Task: estimate the r²SCAN+rVV10 result for interstitial F in stibnite Sb2S3 [Pnma] (remark: the guest may have taken a host atom's site).
Answer: distance from the F atom to its nearest neighbour, Sb (charge +5) 1.99 Å and distance from the F atom to its nearest neighbour, Sb (charge +3) 2.01 Å